crystal	space group	system	functional	remark	result
gas-phase reaction ZnCl2 + H2O → ZnCl(OH) + HCl	-	-	transition-state theory on ωB97M-V	not checked against measurements; the saddle lies below the separated products; the barrier from the reactants' complex may be much higher	log10 of the reaction frequency per molecule (s⁻¹) in 100 Pa of co-reactant at 200 °C -2.3; log10 of the reaction frequency per molecule (s⁻¹) in 100 Pa of co-reactant at 300 °C -1.1; log10 of the reaction frequency per molecule (s⁻¹) in 100 Pa of co-reactant at 400 °C -0.3
Mo(110) with half a monolayer of O adsorbed at three-fold hollows in a (2×1) pattern	-	C atom (bonded to 2 O and C) of intact adsorbed acetic acid, adsorbed at a surface density of 0.89 × 10¹⁴ per cm²	r²SCAN ΔSCF on r²SCAN+rVV10 geometries	not checked against measurements	ΔBE(C 1s) vs. C bonded to 2 O and C in AcOH(g) after adding Φ of the adsorbate-free surface -2.50 eV; initial-state part of the C 1s XPS chemical shift relative to carbon with 2 O and one C as bonded neighbors in AcOH vapor (work function of the surface before adsorption added) 2.25 eV; final-state relaxation component of the C 1s chemical shift referenced to C bonded to 2 O and C in the free AcOH molecule after adding the work function of the surface without the adsorbate -4.75 eV
the gas-phase dissociation BCl⁻ → B + Cl⁻	-	-	ωB97M-V//ωB97X-D3(BJ)	not checked against measurements; more diffuse functions might bind the anion more; the ion is at best metastable	dissociation energy (T = 0 K) 1.62 eV
Cu₃Au	Pm3̄m, #221	superlattice intrinsic stacking fault (SISF) on (111), fault vector 1/3[1̄1̄2], 2% in-plane biaxial compressive strain	LDA on r²SCAN geometries	the same calculation in r2SCAN missed its lab check	planar fault energy 48.2 mJ/m²
the reaction CHCHCHC* + O* → CCHCHC* + OH* on Rh(211)	-	-	RPBE//rev-vdW-DF2	not checked against measurements	surface reaction energy ΔE, each adsorbate in its own cell -0.14 eV
amorphous SiO₂ surface with an OH density of 4.1 nm⁻²	-	bis(cyclopentadienyl)ruthenium adsorbed on a full inhibitor layer of bis(dimethylamino)dimethylsilane (bound by SiMe2(NMe2)2 + H* → SiC4H12N* + C2H7N; 2.1 per nm²), less one molecule per cell,, simulation cell cross-section 1.45 nm²	rev-vdW-DF2//r²SCAN+rVV10	not checked against measurements; one patch of a glass that a learned potential made; the reference layer relaxed to a lower form; the slab has a lower form	ΔE_ads for the molecularly adsorbed state (negative = stable) -0.63 eV
ZrCl	R-3m	r2SCAN structure	r²SCAN	without dispersion, so weakly bound layers or chains may lie too far apart; the lattice has imaginary phonons at 295 K in one or more functionals	vF (Fermi-surface average) 2.16 ×10⁵ m/s
polar orthorhombic (Pca21) ZrO₂ with Ga on 3.12% of the cation sites and F on 1.56% of the anion sites	-	all stresses relaxed to zero, one SQS model Zr₃₁GaO₆₃F, homogeneous (not domain-wall) switching with polar and spacer layers swapped	HSE06 on r²SCAN+rVV10 geometries	not checked against measurements; the band's highest image may be no saddle; may be too low, as this method's own top may lie elsewhere; another path to the same state is lower	polarization reversal barrier 46.0 meV per formula unit
Cd adatom on free-standing graphene with a divacancy	-	-	RPBE on r²SCAN+rVV10 geometries	not checked against measurements; a trap on the path costs more to leave	cross-layer diffusion barrier starting at the landing site 1.71 eV
hydrogen interstitial (H_i) in amorphous In-Ga oxide with In:Ga = 2:1	-	sample #7 (180 atoms), Fermi level at the CBM, relative to ½H₂	r²SCAN	a learned potential made the glass; not checked against measurements	E_f at the most stable site (q = +1) -1.51 eV; formation energy of the charge -1 defect at its most stable site, with only hydrides counted in the -1 state 1.17 eV; lowest formation energy over all sites for a hydroxyl next to two trapped electrons at charge -1 0.73 eV
non-crystalline InGaZnO₄	-	O atom (bonded to 2 In and 1 Ga; 3.75 Å from the defect) at an O vacancy holding one H (charge +1; as H on metal; the missing O was bonded to 1 Ga and 2 Zn; nearest metals Ga at 1.7 Å, Zn at 2.2 Å, Zn at 2.3 Å, Ga at 3.2 Å and Ga at 3.4 Å)	r²SCAN	not checked against measurements; a learned potential made the glass; without the cell's charged background, about 0.2 eV higher per unit of positive charge; with the core hole its sign may differ	initial-state O 1s core-level binding energy shift relative to the O average in the defect-free film -0.02 eV; defect-induced initial-state shift in the O 1s binding energy of the same atom 0.05 eV
amorphous Al₂O₃ surface with an OH density of 7.2 nm⁻²	-	reaction GeH4 → GeH3* + H* (with the H going to the surface's O), 1.11 nm² supercell, gas pressure 10 Pa	transition-state theory on ωB97M-V//r²SCAN+rVV10	r2SCAN+rVV10 missed its lab check on sticking probabilities; includes a surface proton's move; one patch of a glass that a learned potential made; the slab has a lower form; with estimated vibrations	log10 of the rate constant from the adsorbed state in s⁻¹ at 250 °C -3.8
the reaction cyclo[C(CH2CH3)CH2CH2CH2CH2CH2]* → cyclo[C(CH2CH3)CH2CH2CH2CH2CH]* + H* on Ru(10-11)	-	-	rev-vdW-DF2	this method missed its lab check	forward activation barrier from the adsorbed reactant 0.13 eV
O interstitial near the interfaces of a ZrO₂/SiO₂/Si(001) gate stack	-	3.2 Å into the amorphous ZrO2 from interface 3, the second interface of SiO2 with ZrO2, bonded to 3 Zr at charge -2	HSE	one site in one model; shallow levels aren't counted	charge state stable for all Fermi levels in the Si band gap -2 e
Pca2₁ Hf₀.₅Zr₀.₅O₂ with 6.25% Ce on the cation sites	-	zero stress, single Hf₁₅Zr₁₅Ce₂O₆₄ SQS, homogeneous polarization switching via the tetragonal phase	GGA-PBEsol	the same calculation in r2SCAN+rVV10 missed its lab check; real films switch at far lower fields	Ec (intrinsic, max. path slope, forward) 11.7 MV/cm; homogeneous-switching coercive field from the path's steepest slope, backward 11.4 MV/cm
adatom of O on free-standing puckered monolayer GeSe	-	-	r²SCAN+rVV10	the carrier is lower when delocalised; the same atoms are lower as another defect; an unsure charge correction; such values missed their lab check	(0/+2) transition level above the valence band -0.50 eV; (0/+2) transition level below the conduction band 2.11 eV; vacuum-referenced (+2/0) charge transition level -5.49 eV
the gas-phase dissociation Hf(SiH3)Cl3 → HfCl3 + SiH3	-	-	CCSD(T)//ωB97X-D3(BJ)	not checked against measurements	BDE at 0 K 2.65 eV
the reactant complex of the gas-phase protolysis MoCl4 + CH3OH → Mo(CH3O)Cl3 + HCl	-	triplet	PBE0-D3(BJ)//ωB97X-D3(BJ)	not checked against measurements	enthalpy relative to the separated reactants at 298 K -70.5 kJ mol⁻¹
gas-phase dissociative electron attachment e⁻ + HfCpF3 → HfCpF2⁻ + F	-	-	r²SCAN-D4//ωB97X-D3(BJ)	not checked against measurements	Eth (thermochemical, 0 K) 6.32 eV
Na₃Hg₂	P4₂/mnm, #136	r2SCAN-optimized geometry	PBEsol + Boltzmann transport with a constant mean free path	the same calculation in r2SCAN missed its lab check; so anisotropic that a polycrystal's value can lie far from the mean	ordinary RH (B ∥ a, B → 0, 295 K) 1.34 ×10⁻¹⁰ m³/C; ordinary weak-field Hall coefficient at 295 K with the field along the c axis (negative for electron-like carriers) -14.6 ×10⁻¹⁰ m³/C; directionally averaged low-field Hall coefficient R0 at T = 295 K -3.96 ×10⁻¹⁰ m³/C
non-crystalline Ga₂O₃	-	interstitial H (charge 0; with one electron trapped on metals)	HSE06 on r²SCAN geometries	not checked against measurements; a learned potential made the glass; such forms are almost never the stable ones; some sites may ionize in a larger cell	standard deviation of the full EPR spectrum due to In, Ga and H hyperfine coupling, averaged over 4 sites 114.5 mT; minimum standard deviation of the full EPR spectrum due to In, Ga and H hyperfine coupling among 4 sites 101.0 mT; greatest overall electron spin resonance rms line width due to In, Ga and H hyperfine structure among 4 sites 132.9 mT; standard deviation (1σ) across 4 sites of the overall rms ESR linewidth from In, Ga and H hyperfine coupling 13.8 mT
gaseous TiMe3⁺	-	singlet, cation of: trimethyltitanium	ωB97X-D3(BJ)	-	Hirshfeld charge of the titanium atom 0.89 e; Hirshfeld fragment charge per coordinated methyl group 0.04 e
polar orthorhombic (Pca21) HfO2 with Ce on 6.25% of the cation sites	-	(001) film at +2% biaxial strain, one quasi-random Hf30Ce2O64 cell, lowest unconstrained path found for polarization reversal in 32 formula units	HSE06 on r²SCAN+rVV10 geometries	not checked against measurements; the path passes a structure below both polar states; its saddle is one of uniform reversal	polarization reversal barrier 10.1 meV per formula unit
junction of face-centered cubic copper (111) with ScAl(110) in the CsCl structure	-	lower crystal first, 20:7 ratio of surface cells, max. strain 0.9%, 6° between close-packed directions of adjacent crystals	LAK + Landauer transport	the same calculation in r2SCAN missed its lab check on sharp joins of pure metals; an idealized interface	resistance–area product (RA) 2.89 fΩ m²; mean probability of electron backscattering into the lower Cu for incidence from that side 80.7 %; R̄ (incident from the upper ScAl) 43.4 %; areal Landauer conductance 0.2148 ×10¹⁵ S/m²
gaseous W(O)H⁻	-	triplet, anion of: hydridooxotungsten	r²SCAN-D4//ωB97X-D3(BJ)	the singlet is spin-contaminated, so the true gap is probably about twice this	singlet–triplet electronic energy gap (ES − ET) 0.04 eV
scandium trialuminide	Pm3̄m, #221	(111) coherent twin boundary, normal strain of −3% across the plane (negative = compressive), σ⊥ held at the resulting value and its work included	PBEsol on r²SCAN geometries	not checked against measurements	planar fault energy 50.8 mJ/m²
the reaction Al(N(CH3)2)Br2* → Al(N(CH3)2)Br* + Br* on Al-terminated γ-TiAl(110)	-	-	harmonic transition-state theory on optB88-vdW//rev-vdW-DF2	the same calculation in rev-vdW-DF2 missed its lab check on barriers	log₁₀ of the forward rate constant kf (s⁻¹) at 200 °C 11.0; log₁₀ of the forward rate constant kf (s⁻¹) at 300 °C 11.3; log₁₀ of the forward rate constant kf (s⁻¹) at 400 °C 11.5; log₁₀(k_−1/s⁻¹), reverse step, per site with θ = 1 for each reacting adsorbate, T = 300 °C 11.7; log₁₀ of the surface reaction probability per collision from the gas phase at 300 °C 0.0
the gas-phase protolysis SiH3N(CH3)2 + HI → SiH2IN(CH3)2 + H2	-	-	r²SCAN-D4//ωB97X-D3(BJ)	the same calculation in ωB97M-V missed its lab check on activation energies	activation enthalpy at 298 K relative to the separated reactants on the singlet surface 85.0 kJ mol⁻¹
Si(001) surface with a 2×1 surface unit cell and H termination	-	reaction Si2H6(g) + H* → Si2H5* + H2(g) (exchange with a surface group; the molecule's Si atom gives one of its own H atoms to the leaving group, and takes the surface's) at a surface Ge atom next to Si, periodic surface cell, 2.36 nm²	transition-state theory on rev-vdW-DF2//r²SCAN+rVV10	not checked against measurements	common logarithm of the barrier-crossing frequency per free site, in s⁻¹, from the gas at 1 Torr and 400 °C -9.5; common logarithm of the barrier-crossing frequency per free site, in s⁻¹, from the gas at 1 Torr and 600 °C -6.4; common logarithm of the barrier-crossing frequency per free site, in s⁻¹, from the gas at 1 Torr and 800 °C -4.4; common logarithm of the barrier-crossing frequency per free site, in s⁻¹, from the gas at 1 Torr and 1000 °C -3.0; base-10 logarithm of the rate constant (s⁻¹) at 400 °C, with the adsorbed state as the initial state -1.1; base-10 logarithm of the rate constant (s⁻¹) at 600 °C, with the adsorbed state as the initial state 2.3
aqueous reaction HOOCCOOH + Sn(OH)3(OSn(OH)3) → Sn(OH)3(OC(O)(C(O)(OH))) + Sn(OH)4	-	un-ionized molecules at 1 M in pure water, without explicit solvation	r²SCAN-D4/SMD//B3LYP-D4	checked against only a few measurements	ΔG_rxn at 25 °C -15.6 kJ mol⁻¹
polar orthorhombic (Pca21) HfO2 with Ba on 3.12% of the cation sites and compensating vacancies on 1.56% of the O sites	-	clamped to the polar phase's (111) plane at -2% biaxial strain, in its own lowest orientation, one quasi-random Hf31BaO63 cell	r²SCAN	not checked against measurements	ΔE relative to the polar Pca2_1 film 0.0 meV per formula unit
clean W(110)	-	reaction MoF6 → MoF6* (between the inhibitors) at a full inhibitor layer of acetylacetone (enol) (bound by Hacac → C5H7O2* + ½ H2; 2.7 per nm²), simulation cell cross-section 1.48 nm²	optB88-vdW//r²SCAN+rVV10	not checked against measurements; the inhibitors move aside, over an unknown barrier	energy of the adsorbed products relative to the separated reactants -1.43 eV